First-principles data

1. 4H-SiC [No. 186], defect pair of Ti replacing Si and O replacing C, 4H polytype, charge 0, on the C site with 4 Si at 1.88 to 1.90 Å and the Si site with 4 C at 1.88 to 1.89 Å, atom: Ti with 3 C at 2.00 to 2.24 Å and 1 O at 2.10 Å, part of the defect: HSE06 ΔSCF on r²SCAN geometries (remark: such values missed their lab check, which had only other elements; the ground state's spin is unsure) Ti 2p core-level binding energy shift relative to substitutional Ti on the Si site in charge state 0 -0.60 eV
2. rutile (TiO₂), defect pair of F replacing O and Al replacing Ti, charge 0, atom: Ti with 5 O at 1.83 to 1.95 Å and 1 F at 2.18 Å, 2.2 Å from the defect: HSE06 ΔSCF on r²SCAN geometries (remark: such values missed their lab check, which had only other elements) Ti 2p core-level binding energy shift from the defect-free crystal -0.11 eV
3. AlN, defect pair of Ti replacing Al and Ga replacing Al, charge +1, atom: Ti with 4 N at 1.92 Å, part of the defect: HSE06 ΔSCF on r²SCAN geometries (remark: such values missed their lab check, which had only other elements) Ti 2p core-level binding energy shift relative to substitutional Ti on the Al site in charge state +1 -0.04 eV
4. tetragonal SrTiO3 [I4/mcm], Rh on Ti's site, charge -1, atom: Ti with 6 O at 1.89 to 1.98 Å, 3.9 Å from the defect: PBEsol ΔSCF on r²SCAN geometries (remark: such values missed their lab check, which had only other elements) Ti 2p core-level binding energy shift from the defect-free crystal -0.28 eV
5. HfSiO4 [I41/amd], B on Si's site next to Ti on Hf's site, charge -1, atom: Ti with 8 O at 2.00 to 2.65 Å, part of the defect: r²SCAN ΔSCF (remark: such values missed their lab check, which had only other elements) Ti 2p core-level binding energy shift relative to substitutional Ti on the Hf site in charge state 0 -0.56 eV, initial-state contribution to the Ti 2p core-level shift relative to substitutional Ti on the Hf site in charge state 0 -0.66 eV, Ti 2p XPS shift due to final-state effects (referenced to titanium substituting for hafnium in the 0 charge state) 0.10 eV